Compound & Case & Theory & Remark & Dissociation energy at 0 K [eV] \\
\hline
dissociation of AcOH into OAc and H in the gas phase & parent molecule: acetic acid & B2GP-PLYP-D3(BJ)//ωB97X-D3(BJ) & not checked against measurements & 4.52 \\
the gas-phase dissociation SnCl2(NH3) → SnCl2 + NH3 & - & r2SCAN-D4//ωB97X-D3(BJ) & not checked against measurements & 0.93 \\
the gas-phase dissociation Mo(EtCp)(CO)(NO) → Mo(CO)(NO) + EtCp & - & PBE0-D3(BJ)//ωB97X-D3(BJ) & not checked against measurements; the double hybrid and the other functionals disagree; a ground state's spin is unsure & 4.43 \\
Co(SiH$_{3}$)(CO)$_{3}$ → Co(SiH$_{3}$)(CO)$_{2}$ + CO (gas phase) & - & r2SCAN-D4//ωB97X-D3(BJ) & not checked against measurements; the double hybrid and the other functionals disagree; a ground state's spin is unsure & 2.26 \\
gas-phase dissociation W(NtBu)2(NMe2)2 → W(NtBu)2(NMe2) + NMe2 & - & PBE0-D3(BJ)//ωB97X-D3(BJ) & not checked against measurements & 3.62 \\
dissociation of Si(SiH$_{3}$)Cl into Si(SiH$_{3}$) and Cl in the gas phase & - & PBE0-D3(BJ)//ωB97X-D3(BJ) & not checked against measurements & 4.28 \\
gas-phase dissociation Nb(vinyl)Cl4 → NbCl4 + C2H3 & - & B2GP-PLYP-D3(BJ)//ωB97X-D3(BJ) & not checked against measurements & 2.17 \\
the gas-phase dissociation PdCp(OH) → PdCp + OH & - & ωB97M-V//ωB97X-D3(BJ) & not checked against measurements; a ground state's spin is unsure; a structure keeps a stray imaginary mode & 2.51 \\
CF$_{3}$CH$_{2}$OCF$_{2}$CHF$_{2}$ → CHF$_{2}$CF$_{2}$OCH$_{2}$ + CF$_{3}$ (gas phase) & parent molecule: 1,1,2,2-tetrafluoroethyl 2,2,2-trifluoroethyl ether & PBE0-D3(BJ)//ωB97X-D3(BJ) & not checked against measurements & 3.88 \\
gas-phase dissociation LaCl3(NHMe2) → LaCl2(NHMe2) + Cl & - & ωB97M-V//ωB97X-D3(BJ) & not checked against measurements & 5.75 \\
gas-phase dissociation TaCl4(NHMe) → TaCl3(NHMe) + Cl & - & r2SCAN-D4//ωB97X-D3(BJ) & not checked against measurements & 3.98 \\
the gas-phase dissociation W(tBu)Cl5 → W(tBu)Cl4 + Cl & - & r2SCAN-D4//ωB97X-D3(BJ) & not checked against measurements & 2.12 \\
dissociation of IrOBr$_{4}$ into IrBr$_{4}$ and O in the gas phase & - & CCSD(T)//ωB97X-D3(BJ) & not checked against measurements; some of this molecule's thresholds have a large triples correction; a ground state's spin is unsure & 3.17 \\
dissociation of ZrCl$_{3}$(O$_{2}$CH) into ZrCl$_{2}$(O$_{2}$CH) and Cl in the gas phase & - & r2SCAN-D4//ωB97X-D3(BJ) & not checked against measurements & 4.77 \\
the gas-phase dissociation Si(O)H2 → Si(O)H + H & - & PBE0-D3(BJ)//ωB97X-D3(BJ) & not checked against measurements & 3.33 \\
the gas-phase dissociation ZnMeF → ZnMe + F & - & CCSD(T)//ωB97X-D3(BJ) & not checked against measurements & 5.63 \\